Simulation summary

At the r2SCAN level, Sc₂GaSbSeTe₅ [Pm, #6] (remark: doubtful: it includes the strain energy of another functional's geometry) shows an energy of mixing from GaSb3SeTe5 and GaSc3SeTe5 in the Pm structure of -7.539 meV/atom.